ordered Sn<sub>0.5</sub>Ge<sub>0.5</sub>O<sub>2</sub>(100) surface (P-42<sub>1</sub>m), 4.7 Å thick layer by PBE+D3(BJ) (remark: doubtful: it includes the strain energy of another functional's geometry) → specific surface energy 1.1 J m⁻²
LaPd2Sb2 (P4/nmm), (100) surface, 4.7 Å film by PET-MAD-S 1.6 (machine-learned potential) → specific surface energy 0.7 J m⁻²